Simulation summary

tellurium(IV) oxide (TeO₂) (space group P2₁2₁2₁); r²SCAN+D4; E_form: -1.10 eV per atom [lab value: TeO2 (P41212): formation enthalpy -77.1 kcal/mol (298 K)]
In4Se5 (space group C2); r²SCAN+rVV10; E_form: -0.66 eV per atom
TaMg₂N₃ (space group Cmc2₁); PBEsol; E_form: -1.12 eV per atom
Ca3Al2Ge3O12 (space group C2); r²SCAN; E_form: -2.69 eV per atom